Calculated properties

When the reaction Sn(SCH3)2* + 2 F* → Sn vacancy + SnF2(SCH3)2(g) at a top Sn atom (originally bonded to 6 F) on SnF4(001) (1.65 nm² cell) is calculated with r2SCAN+rVV10 (remark: not checked against measurements; a state may be metastable), the energy required for desorption of the etch product is 4.19 eV.